{"compound": "tetragonal La5YAg4", "space_group": "P4/mmm", "method": "DFT (r2SCAN)", "Y-site V_zz [×10²¹ V/m²]": 4.72}
{"compound": "monoclinic Rb3CeBi2S6", "space_group": "C2/m", "method": "r2SCAN+rVV10", "Bi-site V_zz [×10²¹ V/m²]": -0.98, "asymmetry parameter η of the Bi EFG tensor": 0.01, "absolute value of the nuclear quadrupole coupling constant of bismuth [MHz]": 10.0, "position of the highest-frequency peak in the bismuth NQR spectrum [MHz]": 1.67}
{"compound": "orthorhombic Sc2NiPt2", "space_group": "Immm", "method": "DFT (r2SCAN)", "Pt-site V_zz [×10²¹ V/m²]": 40.7, "asymmetry parameter η of the Pt EFG tensor": 0.41}
{"compound": "rhombohedral Pd3AuSn6", "space_group": "R-3m", "method": "DFT (r2SCAN)", "Au-site V_zz [×10²¹ V/m²]": -21.0, "asymmetry parameter η of the Au EFG tensor": 0.00, "absolute value of the nuclear quadrupole coupling constant of gold [MHz]": 278, "position of the highest-frequency peak in the gold NQR spectrum [MHz]": 139}
{"compound": "tetragonal Y5Pt2In", "space_group": "I4/mcm", "method": "DFT (r2SCAN)", "Pt-site V_zz [×10²¹ V/m²]": -11.2, "asymmetry parameter η of the Pt EFG tensor": 0.92}
{"compound": "tetragonal CsRb2OsO4", "space_group": "I-4m2", "method": "DFT (r2SCAN)", "Os-site V_zz [×10²¹ V/m²]": 64.5, "asymmetry parameter η of the Os EFG tensor": 0.40}
{"compound": "orthorhombic SrPt2Al5", "space_group": "Immm", "method": "DFT (r2SCAN)", "Pt-site V_zz [×10²¹ V/m²]": 1.79, "asymmetry parameter η of the Pt EFG tensor": 0.40}
{"compound": "Zr3OsCu", "space_group": "Cmcm", "method": "DFT (r2SCAN)", "Os-site V_zz [×10²¹ V/m²]": -5.47, "asymmetry parameter η of the Os EFG tensor": 0.70, "absolute value of the nuclear quadrupole coupling constant of osmium [MHz]": 114, "position of the highest-frequency peak in the osmium NQR spectrum [MHz]": 61.4}
{"compound": "orthorhombic Ca2AuGeSi2", "space_group": "Fmmm", "method": "DFT (r2SCAN)", "Si-site V_zz [×10²¹ V/m²]": 1.69, "asymmetry parameter η of the Si EFG tensor": 0.74}
{"compound": "tetragonal Ta3Mo2Pt", "space_group": "P4/mmm", "method": "DFT (r2SCAN)", "Pt-site V_zz [×10²¹ V/m²]": -20.9, "asymmetry parameter η of the Pt EFG tensor": 0.00}
{"compound": "orthorhombic La2RhPt9", "space_group": "Cmmm", "method": "DFT (r2SCAN)", "Rh-site V_zz [×10²¹ V/m²]": -2.90, "asymmetry parameter η of the Rh EFG tensor": 0.37}
{"compound": "tetragonal BaIrB", "space_group": "P4/nmm", "method": "r2SCAN+rVV10", "Ba-site V_zz [×10²¹ V/m²]": -15.6, "absolute value of the nuclear quadrupole coupling constant of barium [MHz]": 89.1, "position of the highest-frequency peak in the barium NQR spectrum [MHz]": 44.5, "Ir-site V_zz [×10²¹ V/m²]": 34.6, "asymmetry parameter η of the Ir EFG tensor": 0.00}
{"compound": "Cs4Au2Te", "space_group": "I-42d", "method": "DFT (r2SCAN)", "Au-site V_zz [×10²¹ V/m²]": 1.78, "asymmetry parameter η of the Au EFG tensor": 0.88}
{"compound": "Cs3PbHg2Cl9", "space_group": "P-3m1", "method": "r2SCAN+rVV10", "Pb-site V_zz [×10²¹ V/m²]": 0.72, "Hg-site V_zz [×10²¹ V/m²]": 0.60, "asymmetry parameter η of the Hg EFG tensor": 0.00, "absolute value of the nuclear quadrupole coupling constant of mercury [MHz]": 5.60, "position of the highest-frequency peak in the mercury NQR spectrum [MHz]": 2.80}
{"compound": "tetragonal La2IrPtZn", "space_group": "P4/nmm", "method": "DFT (r2SCAN)", "Ir-site V_zz [×10²¹ V/m²]": 12.8, "asymmetry parameter η of the Ir EFG tensor": 0.00, "absolute value of the nuclear quadrupole coupling constant of iridium [MHz]": 253, "position of the highest-frequency peak in the iridium NQR spectrum [MHz]": 127, "Pt-site V_zz [×10²¹ V/m²]": -12.8, "asymmetry parameter η of the Pt EFG tensor": 0.00}
{"compound": "tetragonal Ti2Co2Pt", "space_group": "P4/mbm", "method": "DFT (r2SCAN)", "Pt-site V_zz [×10²¹ V/m²]": 20.4, "asymmetry parameter η of the Pt EFG tensor": 0.00}
{"compound": "La2Pd2Au", "space_group": "P4/mbm", "method": "DFT (r2SCAN)", "Au-site V_zz [×10²¹ V/m²]": 19.8, "asymmetry parameter η of the Au EFG tensor": 0.00, "absolute value of the nuclear quadrupole coupling constant of gold [MHz]": 261, "position of the highest-frequency peak in the gold NQR spectrum [MHz]": 131}
{"compound": "tetragonal Ti2Mn2Ir2AlSi", "space_group": "P-4m2", "method": "DFT (r2SCAN)", "Ir-site V_zz [×10²¹ V/m²]": 7.15, "asymmetry parameter η of the Ir EFG tensor": 0.24}
{"compound": "rhombohedral Cu2FeSn3S8", "space_group": "R-3m", "method": "DFT (r2SCAN)", "Sn-site V_zz [×10²¹ V/m²]": 5.29, "asymmetry parameter η of the Sn EFG tensor": 0.20}
{"compound": "hexagonal Sc3IrGa3Si2", "space_group": "P-62m", "method": "DFT (r2SCAN)", "Ir-site V_zz [×10²¹ V/m²]": 5.81, "asymmetry parameter η of the Ir EFG tensor": 0.00}
{"compound": "hexagonal Mg3NiPt2In3", "space_group": "P-62m", "method": "DFT (r2SCAN)", "Pt-site V_zz [×10²¹ V/m²]": 5.45, "asymmetry parameter η of the Pt EFG tensor": 0.00}
{"compound": "tetragonal BaAu4Al4", "space_group": "I4/m", "method": "DFT (r2SCAN)", "Au-site V_zz [×10²¹ V/m²]": 33.7, "asymmetry parameter η of the Au EFG tensor": 0.24}
{"compound": "monoclinic CsRbHgBr4", "space_group": "P21/m", "method": "r2SCAN+rVV10", "Hg-site V_zz [×10²¹ V/m²]": -6.30, "asymmetry parameter η of the Hg EFG tensor": 0.39, "absolute value of the nuclear quadrupole coupling constant of mercury [MHz]": 59.0, "position of the highest-frequency peak in the mercury NQR spectrum [MHz]": 30.2}
{"compound": "monoclinic Fe2OsBr8", "space_group": "C2/m", "method": "r2SCAN+U+rVV10", "Os-site V_zz [×10²¹ V/m²]": 37.6, "asymmetry parameter η of the Os EFG tensor": 0.08, "absolute value of the nuclear quadrupole coupling constant of osmium [MHz]": 783, "position of the highest-frequency peak in the osmium NQR spectrum [MHz]": 392}